Computed values

1. rearranged form of bare C54-TiSi2(001), after adsorbing 11.5 I per nm², reaction I(g) → I(surface), 1.57 nm² cell: rev-vdW-DF2//r²SCAN+rVV10 (remark: not checked against measurements; a rebuilt layer, which a real surface needn't reach) cumulative average reaction energy up to this coverage, starting from zero -2.32 eV
2. initially bare 4H-SiC(11-20), after adsorbing 7.5 H per nm², reaction 1/2 H2(g) → H(surface), 1.07 nm² cell: RPBE//r²SCAN+rVV10 (remark: r2SCAN+rVV10 missed its lab check on metals) cumulative average reaction energy up to this coverage, starting from zero -1.10 eV, incremental reaction energy, averaged from 3.7 per nm² up to this coverage -1.10 eV
3. reconstructed clean β-Si₃N₄(0001) surface after adsorption of 9.3 HF molecules per nm², reaction HF(g) → HF(surface, split or whole), in-plane supercell area: 1.50 nm2: RPBE//r²SCAN+rVV10 (remark: not checked against measurements; a rebuilt layer, which a real surface needn't reach; its edge-sharing tetrahedra may be unusually reactive) cumulative average reaction energy up to this coverage, starting from zero -2.43 eV, incremental reaction energy, averaged from 6.0 per nm² up to this coverage -0.73 eV
4. Cl-terminated Ge(111) (one Cl per top Ge atom) with 1.6 Cl per nm² additionally adsorbed, reaction Cl(g) → Cl(surface), in-plane supercell area: 1.25 nm2: r²SCAN+rVV10 (remark: this method missed its lab check on metals; a rebuilt layer, which a real surface needn't reach) cumulative average reaction energy up to this coverage, starting from zero -1.89 eV
5. F/O/W(110) (10.6 F nm⁻² adsorbed after ½ ML O in threefold hollows with 2×1 order), reaction F(g) → F(surface), in-plane supercell area: 1.13 nm2: r²SCAN+rVV10 (remark: this method missed its lab check; a rebuilt layer, which a real surface needn't reach) cumulative average reaction energy up to this coverage, starting from zero -4.60 eV
6. bare 2×2-reconstructed Si(111) containing adatoms and rest atoms, following fluorine adsorption to 10.4 × 10¹⁴ cm⁻², reaction 1/2 F2(g) → F(surface), in-plane supercell area: 1.53 nm2: rev-vdW-DF2//r²SCAN+rVV10 (remark: r2SCAN+rVV10 missed its lab check on metals; a rebuilt layer, which a real surface needn't reach) cumulative average reaction energy up to this coverage, starting from zero -4.44 eV, incremental reaction energy, averaged from 7.8 per nm² up to this coverage -4.35 eV
7. hydroxylated monoclinic ZrO₂(001), with 7.5 bridging OH per nm², after replacing 3.7 OH per nm² by F, reaction OH(surface) + 1/2 F2(g) → F(surface) + 1/2 O2(g) + 1/2 H2(g), in-plane supercell area: 1.07 nm2: RPBE//r²SCAN+rVV10 (remark: not checked against measurements) cumulative average reaction energy up to this coverage, starting from zero -0.90 eV
8. initially bare α-quartz SiO2(0001), closed by siloxane bridges, after replacing 1.4 O per nm² by S, reaction O(surface) + 1/2 S2(g) → S(surface) + 1/2 O2(g), 1.44 nm² cell: r²SCAN+rVV10 (remark: not checked against measurements) cumulative average reaction energy up to this coverage, starting from zero 3.32 eV
9. pristine m-WO₃(001) after substitution of S for 1.8 O/nm², reaction O(surface) + H2S(g) → S(surface) + H2O(g), in-plane supercell area: 1.08 nm2: HSE06//r²SCAN+rVV10 (remark: not checked against measurements) cumulative average reaction energy up to this coverage, starting from zero 0.13 eV, incremental reaction energy, averaged from 0.9 per nm² up to this coverage 0.13 eV
10. initially bare tetragonal SrTiO3(001), SrO-ended, after replacing 2.5 O per nm² by S, reaction O(surface) + H2S(g) → S(surface) + H2O(g), in-plane supercell area: 1.21 nm2: (RPA+rSE)@PBEsol//r²SCAN+rVV10 (remark: not checked against measurements; rSE may overbind here) cumulative average reaction energy up to this coverage, starting from zero -0.85 eV
11. initially bare α-MoO3(010), after replacing 5.4 O per nm² by S, reaction O(surface) + H2S(g) → S(surface) + H2O(g), in-plane supercell area: 1.29 nm2: RPA@PBEsol//r²SCAN+rVV10 (remark: not checked against measurements; the slab may be too thin) cumulative average reaction energy up to this coverage, starting from zero -0.22 eV
12. clean Ru(101̄0) surface after uptake of 2.2 F atoms/nm², reaction F(g) → F(surface), in-plane supercell area: 0.92 nm2: rev-vdW-DF2//r²SCAN+rVV10 (remark: r2SCAN+rVV10 missed its lab check; not fully relaxed; r2SCAN+rVV10's magnetism here may be an artefact) cumulative average reaction energy up to this coverage, starting from zero -4.54 eV
13. initially clean amorphous Al₂O₃ with 5.4 O atoms per nm² each replaced by 2 Br, reaction O(surface) + 2 HBr(g) → 2 Br(surface) + H2O(g), in-plane supercell area: 1.11 nm2: rev-vdW-DF2//r²SCAN+rVV10 (remark: not checked against measurements; a rebuilt layer, which a real surface needn't reach; one patch of a glass that a learned potential made; the slab may be too thin) cumulative average reaction energy up to this coverage, starting from zero -0.65 eV, incremental reaction energy, averaged from 2.7 per nm² up to this coverage -0.01 eV
14. diamond(111), with one H on each top C atom, after adsorbing 9.1 O per nm², reaction H2O(g) → O(surface) + H2(g), in-plane supercell area: 0.88 nm2: RPA@PBEsol//r²SCAN+rVV10 (remark: r2SCAN+rVV10 missed its lab check on metals) cumulative average reaction energy up to this coverage, starting from zero 0.72 eV
15. clean Ag(100) surface after uptake of 0.8 F atoms/nm², reaction F(g) → F(surface), in-plane supercell area: 1.33 nm2: RPBE//r²SCAN+rVV10 (remark: r2SCAN+rVV10 missed its lab check) cumulative average reaction energy up to this coverage, starting from zero -3.31 eV
16. initially bare Ir(100), after adsorbing 6.8 O per nm², reaction H2O(g) → O(surface) + H2(g), 1.18 nm² cell: rev-vdW-DF2//r²SCAN+rVV10 (remark: r2SCAN+rVV10 missed its lab check) cumulative average reaction energy up to this coverage, starting from zero 0.30 eV
17. clean Nb(110) surface after uptake of 4.3 F atoms/nm², reaction 1/2 F2(g) → F(surface), in-plane supercell area: 0.92 nm2: RPBE//r²SCAN+rVV10 (remark: r2SCAN+rVV10 missed its lab check) cumulative average reaction energy up to this coverage, starting from zero -4.38 eV, incremental reaction energy, averaged from 3.3 per nm² up to this coverage -4.33 eV
18. MgO(111) fluorinated to 13.1 bridging F per nm², then loaded with 4.4 adsorbed HF per nm², reaction HF(g) → HF(surface, split or whole), in-plane supercell area: 0.92 nm2: r²SCAN+rVV10 (remark: not checked against measurements; a rebuilt layer, which a real surface needn't reach) cumulative average reaction energy up to this coverage, starting from zero -1.03 eV, incremental reaction energy, averaged from 2.2 per nm² up to this coverage -1.77 eV
19. initially bare Mo(211), after adsorbing 8.3 S per nm², reaction 1/2 S2(g) → S(surface), 0.97 nm² cell: RPBE//r²SCAN+rVV10 (remark: r2SCAN+rVV10 missed its lab check; a rebuilt layer, which a real surface needn't reach; r2SCAN+rVV10's magnetism here may be an artefact) cumulative average reaction energy up to this coverage, starting from zero -2.79 eV, incremental reaction energy, averaged from 6.2 per nm² up to this coverage -2.27 eV
20. initially bare GaN(10-10), after replacing 2 N by 3 O at 2.0 places per nm², reaction 2 N(surface) + 3/2 O2(g) → 3 O(surface) + N2(g), in-plane supercell area: 0.99 nm2: rev-vdW-DF2//r²SCAN+rVV10 (remark: not checked against measurements) cumulative average reaction energy up to this coverage, starting from zero -8.60 eV
21. clean Rh(111) surface after uptake of 8.0 N atoms/nm², reaction NH3(g) → N(surface) + 3/2 H2(g), in-plane supercell area: 0.75 nm2: rev-vdW-DF2//r²SCAN+rVV10 (remark: r2SCAN+rVV10 missed its lab check; r2SCAN+rVV10's magnetism here may be an artefact) cumulative average reaction energy up to this coverage, starting from zero 0.84 eV
22. initially bare ZrN(100), after adsorbing 19.1 O per nm², reaction O(g) → O(surface), 0.84 nm² cell: rev-vdW-DF2//r²SCAN+rVV10 (remark: not checked against measurements; a rebuilt layer, which a real surface needn't reach; the slab may be too thin) cumulative average reaction energy up to this coverage, starting from zero -6.49 eV
23. HBr/GeO₂(110) (rutile, 0.9 molecules nm⁻² adsorbed on the clean surface), reaction HBr(g) → HBr(surface, split or whole), in-plane supercell area: 1.07 nm2: rev-vdW-DF2//r²SCAN+rVV10 (remark: not checked against measurements; sensitive to the slab's thickness) cumulative average reaction energy up to this coverage, starting from zero -1.65 eV
24. initially bare GaAs(110), after adsorbing 3.0 Br per nm², reaction HBr(g) → Br(surface) + 1/2 H2(g), 1.35 nm² cell: HSE06//r²SCAN+rVV10 (remark: r2SCAN+rVV10 missed its lab check on metals; a rebuilt layer, which a real surface needn't reach) cumulative average reaction energy up to this coverage, starting from zero -0.95 eV
25. slab of Si₀.₅Ge₀.₅(100)-(2×1) with each dimer atom's dangling bond saturated by one H and a further 19.6 O atoms adsorbed per nm², reaction H2O(g) → O(surface) + H2(g), in-plane supercell area: 1.23 nm2: RPBE//r²SCAN+rVV10 (remark: r2SCAN+rVV10 missed its lab check on metals; a rebuilt layer, which a real surface needn't reach; one random arrangement of the alloy) cumulative average reaction energy up to this coverage, starting from zero -0.93 eV